- Ba2BiScO5 in Ima2, #46: r2SCAN density 6.57 g/cm³, energy above competing phases 9 meV/atom, cohesive energy 5.49 eV/atom
- PbSb2O6-type SrSb2O6 in P-31m: r2SCAN density 5.42 g/cm³, energy above competing phases -104 meV/atom, cohesive energy 4.74 eV/atom
- NiRuP in P-62m, #189: r2SCAN density 9.07 g/cm³, cohesive energy 5.28 eV/atom, states at Fermi level 0.582 per eV per atom
- NdPO4 (neodymium phosphate) in C222, #21: PBEsol density 4.60 g/cm³; vs lab value: NdPO4 (monazite, P21/c): density 5.43 g/cm³ (natural mineral, calculated from cell)
- CaMgSn2O6 in R3, #146: r2SCAN+rVV10 density 5.55 g/cm³, energy above competing phases 47 meV/atom, cohesive energy 5.24 eV/atom
- La2NiRu in Pm-3m, #221: r2SCAN density 8.18 g/cm³, cohesive energy 4.86 eV/atom, states at Fermi level 0.33 per eV per atom
- Tl3SbO4 in P2/c, #13: r2SCAN+rVV10 density 9.14 g/cm³, energy above competing phases 91 meV/atom, cohesive energy 3.75 eV/atom
- Pd2Pt4Si3 in C2/m, #12: r2SCAN density 12.90 g/cm³, energy above competing phases 23 meV/atom, cohesive energy 5.71 eV/atom, states at Fermi level 0.27 per eV per atom
- RhOF in P21/c, #14: r2SCAN density 6.87 g/cm³, energy above competing phases 24 meV/atom, cohesive energy 4.33 eV/atom
- ScIr3C in Pm-3m: r2SCAN density 15.18 g/cm³, energy above competing phases 333 meV/atom, cohesive energy 6.85 eV/atom, states at Fermi level 0.37 per eV per atom
- Na2Eu2Ir in P-3m1, #164: r2SCAN+rVV10 density 5.00 g/cm³, energy above competing phases 145 meV/atom, cohesive energy 3.04 eV/atom, states at Fermi level 1.08 per eV per atom
- BaAuGe in P63/mmc, #194: PBE density 7.83 g/cm³, energy above competing phases -5 meV/atom, cohesive energy 3.55 eV/atom, states at Fermi level 0.98 per eV per atom
- rock-salt AgCl in Fm-3m: r2SCAN+rVV10 density 5.72 g/cm³, energy above competing phases -49 meV/atom, cohesive energy 2.91 eV/atom; vs lab value: density 5.589 g/cm³ (273 K), cohesive energy 545 kJ/mol (heats of formation)
- DyRuSi in Pnma, #62: r2SCAN density 9.12 g/cm³, energy above competing phases 7 meV/atom, states at Fermi level 0.74 per eV per atom
- Al2TeSe in P-3m1: r2SCAN+D4 density 3.83 g/cm³, energy above competing phases 51 meV/atom
- YSF in R-3m: r2SCAN density 3.97 g/cm³, cohesive energy 5.97 eV/atom; vs lab value: YSF (hexagonal β, P63/mmc): density 3.93 g/cm³ (293 K, directly measured, not X-ray, direct density measurement)
- LiCu in Pm-3m: r2SCAN+rVV10 density 4.81 g/cm³, cohesive energy 2.76 eV/atom, states at Fermi level 0.296 per eV per atom
- OsIr2B2 in I4/mmm, #139: LDA density 18.18 g/cm³, states at Fermi level 0.55 per eV per atom
- Na2ZnCl4 in Fd-3m: r2SCAN+rVV10 density 2.63 g/cm³, energy above competing phases 15 meV/atom, cohesive energy 3.15 eV/atom
- epsilon-titanium hydride: r2SCAN+rVV10 density 3.91 g/cm³, energy above competing phases -70 meV/atom, cohesive energy 3.76 eV/atom, states at Fermi level 0.28 per eV per atom; vs lab value: density 3.9 g/cm³ (tetragonal); TiH2 (phase not stated): cohesive energy 3.59 eV per atom
- Ti3Al (trititanium aluminide) in P63/mmc, #194: r2SCAN density 4.28 g/cm³, energy above competing phases -41 meV/atom, cohesive energy 4.71 eV/atom, states at Fermi level 0.53 per eV per atom; vs lab value: density 4.2 g/cm³
- Th2UPt7 in I4/mmm, #139: r2SCAN density 17.37 g/cm³, energy above competing phases 10 meV/atom, cohesive energy 6.85 eV/atom, states at Fermi level 0.30 per eV per atom
- SrCu2O2 in I41/amd, #141: r2SCAN density 5.61 g/cm³, energy above competing phases 29 meV/atom, cohesive energy 4.58 eV/atom; vs lab value: density 5.54 g/cm³ (single crystal, X-ray density, X-ray diffraction)
- SrCu5 in P6/mmm, #191: PBE density 6.90 g/cm³, energy above competing phases -19 meV/atom, cohesive energy 3.28 eV/atom, states at Fermi level 0.48 per eV per atom